Computed values

antipolar o-Hf0.5Zr0.5O2 (100) film (Pbca, freestanding, 6 cation layers thick), indexed with a = 10.0 Å, b = 5.2 Å, c = 5.1 Å, alternating Hf/Zr layers, coverage of 3 H2O per 27 Å² surface cell on each side
functional: r2SCAN+rVV10
remark: not checked against measurements; some molecules are loosely bound and turn easily; sensitive to the arrangement of H
mean Bader charge of H2O bound to no cations (at the face with the higher vacuum level): 0.02 e

a free-standing (001) film of 10 cation layers cut from rutile (P42/mnm) TiO2, 2×2 cell, with 12 H2O taken up on each face per 84 Å² cell
functional: r2SCAN+rVV10
remark: not checked against measurements; some molecules are loosely bound and turn easily; sensitive to the arrangement of H
mean Bader charge of H2O bound to no cations (at the face with the lower vacuum level): 0.01 e
mean d(cation–H2O) for H2O bonded to 1 cation on the face with lower E_vac: 2.20 Å
mean QTAIM charge of H2O bonded to 1 cation at the surface with the lower vacuum energy level: 0.01 e

a free-standing (100) film of 8 cation layers cut from tetragonal (P42/nmc) HfO2, indexed on a 3.6 × 3.6 × 5.2 Å cell, with 5 H2O taken up on each face per 37 Å² cell
functional: r2SCAN+rVV10
remark: not checked against measurements; it may have no barrier to the lower form; only metastable
average Bader charge of surface H2O not bonded to any cation: 0.00 e

Pca2_1 ZrO2 (011) slab in vacuum (8 cation layers), polarization along c, H2O adsorbed on both sides, 5 per side per 38 Å² surface cell
functional: r2SCAN+rVV10
remark: not checked against measurements
mean Bader charge of H2O bound to no cations (at the polarization's negative face): -0.01 e
average M–H2O bond length for H2O attached to 1 metal center at the P− surface: 2.32 Å
average QTAIM charge of H2O with 1 cation neighbor at the surface with negative polarization charge: 0.01 e